First-principles data

When monoclinic Fe3Ni [P2/m] (uniaxial strain ε = +2% along [100]) is calculated with MS1, the density of states within about 0.2 eV of the Fermi level is 0.652 states/eV per atom, the mean Fermi velocity is 3.926 10⁵ m/s, the spin polarisation near the Fermi level is -52.12 % and the largest spin moment on one atom is 2.649 μB.
We ran SG4 on tetragonal MgScAg2 [P4/mmm] and found that its density of states within about 0.2 eV of the Fermi level is 0.584 states/eV per atom and its mean Fermi velocity is 5.666 10⁵ m/s.
When tetragonal Ti5ZnCd2 [I4/mmm] is calculated with r²SCAN, the density of states within about 0.2 eV of the Fermi level is 1.013 states/eV per atom.
When B19 WIr (uniaxial strain ε = +2.4% along [001]) is calculated with LDA, the density of states within about 0.2 eV of the Fermi level is 0.676 states/eV per atom.
When tetragonal Sc3Ni2Ag [P4/mmm] (+2.4% biaxial (100) strain at constant perpendicular cell length) is calculated with OFR2, the density of states within about 0.2 eV of the Fermi level is 0.753 states/eV per atom.
We ran optB86b-vdW on tetragonal CrFe2Ni5 [I4/mmm] ((001) plane strained biaxially by -2%) (remark: doubtful) and found that its density of states within about 0.2 eV of the Fermi level is 0.955 states/eV per atom, its spin polarisation near the Fermi level is -61.81 % and its largest spin moment on one atom is 2.403 μB.
We ran rev-vdW-DF2 on TaNb4P5 [R-3m] (at 6 GPa) and found that its density of states within about 0.2 eV of the Fermi level is 0.718 states/eV per atom.
We ran HSE06 on tetragonal Y2Pd3ZnSi4 [P-4m2] ((001) plane strained biaxially by +1%) and found that its density of states within about 0.2 eV of the Fermi level is 0.237 states/eV per atom, its energy relative to the unstrained cell is 1.343 meV/atom and its mean in-plane stress, positive in tension is 1.312 GPa.